DFT results

Crystal & Case & Method & Remark & Result \\
\hline
S-substituted N dangling bond (two Si neighbours) near the Si2N2O/Si(001) interface & distance from interface 1 into the amorphous Si2N2O: 0.4 Å & hybrid DFT (HSE06) & one site in one model; not checked against measurements & passivation reaction energy (negative if exothermic) exchanging atoms with orthorhombic S8 and N2 molecules (Fermi level at mid-gap of Si) 0.39 eV \\
S-substituted N dangling bond (two Si neighbours) near the Si3N4/Si(001) interface & distance from interface 2 into the amorphous Si3N4: 4.1 Å & HISS & one site in one model; not checked against measurements & passivation reaction energy (negative if exothermic) exchanging atoms with orthorhombic S8 and N2 molecules (Fermi level at mid-gap of Si) 0.29 eV \\
N dangling bond (backed by two Si) with S in place of the N near the interface of nitrided SiO2 on Si0.75Ge0.25(110) strained to Si & 0.2 Å from interface 2 on the Si0.75Ge0.25 side & hybrid DFT (HSE06) & one site in one model; the defect moves or rebonds away from this site; not checked against measurements & passivation reaction energy (negative if exothermic) exchanging atoms with orthorhombic S8 and N2 molecules (Fermi level at mid-gap of Si0.75Ge0.25) 0.05 eV \\